First-principles data

| formula | space group | system | method | remark | result |
|---|---|---|---|---|---|
| (10-10) CoCu3Sn4 surface | P-3m1 | film thickness 10.4 Å | DFT-PBEsol | - | calculated band gap 0.00 eV |
| (11-20) SnGe2SeTe2 surface | P3m1 | film thickness 4.2 Å | DFT-HSE06 | - | calculated smallest direct gap 1.439 eV |
| LiPt2 | Fd-3m | Bi_Li center, 25% Bi substitution | DFT-r2SCAN | - | density of states within about 0.4 eV of the Fermi level 0.461 states/eV per atom |
| HfZrSe4 | I-4m2 | neutral v_Se center (next to 1 Hf and 2 Zr), 30-atom supercell, referenced to the pure elements | DFT-PBEsol | - | formation energy 2.29 eV |
| ZrTiN2 | Pm | Mo_Ti center (site 1 of 3), on 1 of 6 sublattice sites | DFT-r2SCAN | - | density of states within about 0.4 eV of the Fermi level 0.395 states/eV per atom |
| HfZrO4 | Pmmn | (010) surface, 3.6 Å film | RPBE | - | ionization potential 6.08 eV |
| ferrite (Fe) | - | (001) slab, film thickness 15.6 Å | DFT-PBE | - | density of states within about 0.2 eV of the Fermi level 1.134 states/eV per atom; spin polarisation near the Fermi level 4.18 %; largest spin moment on one atom 2.951 μB |
| Sn2Si5Ge7 | Cm | B substituting for Si (site 3 of 3), 1 in 10 | DFT-r2SCAN | - | substitution energy 1.18 eV |
| Cs2FI | P4/mbm | Te_I center, on 1 of 8 sublattice sites | DFT-r2SCAN | - | lattice constant a 8.917 Å; lattice constant c 4.181 Å; mean distance from the doped site to its 14 nearest neighbours 4.176 Å; change in volume per atom 0.478 % |
| TaWMoN3 | P3m1 | neutral v_Ta center, 24-atom supercell, referenced to the pure elements | DFT-PBEsol | doubtful: it includes the strain energy of another functional's geometry | formation energy 1.33 eV |
| LuScGeSiO7 | P1 | - | mBJ | - | calculated band gap 6.03 eV |
| CoAl | R-3m | neutral v_Co center, 32 atoms per supercell | DFT-PBEsol | - | density of states within about 0.4 eV of the Fermi level 0.896 states/eV per atom; spin polarisation near the Fermi level -23.54 %; net spin moment of the cell 8.09 μB; largest spin moment on one atom 0.719 μB |